| Compound | Case | Method | Result |
|---|---|---|---|
| MoO₃(C₂H₄NO₂)(C₂H₅NO₂)⁻ (aq) | distorted octahedral, singlet, ligand bound by 1 amine N and 2 carboxyl O, protonated at amine N; ligand, in any protonation state: glycinate | ωB97M-V/SMD//B3LYP-D4 with no outer waters | lowest Wiberg bond order from Mo to the ligand's carboxyl O 0.17; highest Wiberg bond order from Mo to the ligand's carboxyl O 0.32; Wiberg bond order from Mo to the ligand's amine N 0.27; lowest Wiberg bond order from Mo to oxo 1.37; highest Wiberg bond order from Mo to oxo 1.58 |
| aqueous [MoO2(C2H2O4)(C2O4)(OH)]⁻ | distorted octahedral, singlet, ligand bound by 3 carboxyl O, protonated at carboxyl O ×2; ligand, in any protonation state: oxalate | ωB97M-V/SMD//B3LYP-D4 with no outer waters | lowest Wiberg bond order from Mo to the ligand's carboxyl O 0.12; highest Wiberg bond order from Mo to the ligand's carboxyl O 0.49; lowest Wiberg bond order from Mo to oxo 1.75; highest Wiberg bond order from Mo to oxo 1.79; Wiberg bond order from Mo to hydroxide 0.67 |
| aqueous [MoO₂(C₂H₃O₂)(C₂H₄O₂)(OH)(H₂O)] complex | distorted octahedral, singlet, ligand bound by 2 carboxyl O, protonated at carboxyl O; ligand, in any protonation state: acetate | ωB97M-V/SMD//B3LYP-D4 with no outer waters | lowest Wiberg bond order from Mo to the ligand's carboxyl O 0.19; highest Wiberg bond order from Mo to the ligand's carboxyl O 0.51; lowest Wiberg bond order from Mo to oxo 1.79; highest Wiberg bond order from Mo to oxo 1.81; Wiberg bond order from Mo to hydroxide 0.67; Wiberg bond order from Mo to water 0.19 |